{"compound": "Y5Pd4In", "space_group": "P4/mmm", "system": "(101) surface, 13.7 Å film", "method": "GGA-PBEsol", "density of states within about 0.2 eV of the Fermi energy [states/eV per atom]": 0.619}
{"compound": "Mg6S4TeSe", "space_group": "P1, No. 1", "method": "vdW-DF3-opt2", "remark": "doubtful: it includes the strain energy of another functional's geometry", "E_f [eV/atom]": -1.4}
{"compound": "(1 1 0)-oriented Ti3MnPd4 surface", "space_group": "P4/mmm, No. 123", "system": "6.5 Å film", "method": "PET-OMat-S (machine-learned potential)", "surface energy per unit area [J/m2]": 1.7}
{"compound": "Nb2W4PtAl", "space_group": "Pm", "method": "vdW-DF", "density of states within about 0.4 eV of the Fermi energy [states/eV per atom]": 0.946}
{"compound": "(1 0 1)-oriented Y6In3O2 surface", "space_group": "I4/mmm, No. 139", "system": "9.1 Å film", "method": "r2SCAN+rVV10", "workfunction [eV]": 2.8}
{"compound": "(1 0 0)-oriented Na2AgCl3 surface", "space_group": "I4/mmm, No. 139", "system": "7.8 Å film", "method": "HSE06", "surface energy per unit area [J/m2]": 0.3}
{"compound": "NiZnAs", "space_group": "F-43m, No. 216", "system": "magnesium substitutional on zinc (Mg_Zn), 1 in 8", "method": "MS-PBEl", "density of states within about 0.4 eV of the Fermi energy [states/eV per atom]": 0.424}
{"compound": "Zr2TiGeO8", "space_group": "P2, No. 3", "system": "bismuth substitutional on germanium (Bi_Ge), 1 in 4", "method": "RS-DDH", "calculated maximum gap around the Fermi energy [eV]": 1.823, "calculated gap between the highest occupied and lowest unoccupied levels [eV]": 1.604, "net magnetic moment of the simulation cell (spin only) [μB]": 1, "highest spin moment of any atom [μB]": 0.168}